Computed values

r²SCAN+U run on KMnO4Sr (P212121) finished: electron DOS effective mass = 4.7 m0, effective density of states for electrons at T = 300 K = 2.6e+20 cm^-3, ΔE to next CB (same spin) = 0.00 eV, opposite-spin CB edge relative to the overall CB minimum = 0.85 eV, effective mass of holes = 4.7 m0, hole DOS mass m_dh = 3.4 m0
r²SCAN+rVV10 run on C15H10ClN3O5 (P-1) finished: electron DOS effective mass = 6.2 m0, effective density of states for electrons at T = 300 K = 3.8e+20 cm^-3, energy offset of the second conduction band from the first = 0.11 eV, effective mass of holes = 7.3 m0, hole DOS mass m_dh = 7.2 m0, 300 K effective density of valence-band states N_V = 4.9e+20 cm^-3